Computed values

Ba3Au4 [R-3, #148], neutral Ba vacancy, supercell size: 28 atoms by DFT (PBEsol) => N(E) within ~0.4 eV of E_F 0.461 states/eV per atom
YbAu2Si2 [I4/mmm, #139], (100) surface, 6.4 Å thick film by HSE03 => work function 4.35 eV
Ta4Nb2C3 [P3m1, #156], neutral interstitial B, 36-site supercell, all Δμ = 0 relative to the elemental phases by HSE06 hybrid DFT (remark: doubtful: it includes the strain energy of another functional's geometry) => defect formation energy -0.32 eV
Pt2NiCu9 [P-3m1], Ga substituting for Pt, 1 in 6 by MACE-MPA-0 (machine-learned potential) => ΔE_sub 0.09 eV
Ti2InAl [P4/mmm], (110) surface, 4.1 Å film by DFT (PBEsol) => N(E) within ~0.2 eV of E_F 2.215 states/eV per atom
ZnSb2Te [R3m, #160], neutral Zn-on-Te antisite, supercell size: 28 atoms by HSE06+D3(BJ) => calculated energy gap between occupied and unoccupied states 0.000 eV
OsAl, slab model of the (110) surface, ca. 11 Å thick, outermost osmium exchanged for iridium by r2SCAN meta-GGA => N(E) within ~0.2 eV of E_F 0.607 states/eV per atom
Pd9Al2Bi [P4/mmm, #123], substitutional Ag on the Pd site (site 1 of 4), 1 out of 36 by r2SCAN meta-GGA => unit-cell parameter a 3.987 Å, unit-cell edge length c 11.67 Å, mean dopant-site bond length (CN = 12) 2.899 Å, lattice volume change on a per-atom basis 0.442 %
vacancy-ordered double perovskite Rb2ZrCl6 [Fm-3m, #225], neutral Zr vacancy, supercell size: 36 atoms by r2SCAN meta-GGA => avg. 1NN radial relaxation around the defect (+ outward, − inward) -0.091 Å, max. displacement of host atoms 0.108 Å
Y3MnAlS7 [P63, #173], substitutional As on the S site (site 3 of 3), 1 out of 14 by r2SCAN meta-GGA (remark: not the ground state) => total spin moment per cell 9 Bohr magnetons, highest spin magnetic moment among all atomic sites 4.154 Bohr magnetons
MgCuSi [P31m, #157], neutral Si vacancy (next to 6 Cu and 3 Mg), 27-site supercell, all Δμ = 0 relative to the elemental phases by PET-OMat-S (machine-learned potential) => defect formation energy 0.32 eV
Ti5Pt4NiGe5 [Cm] by HSE06 hybrid DFT => calculated largest gap near E_F 1.224 eV, calculated energy gap between occupied and unoccupied states 1.224 eV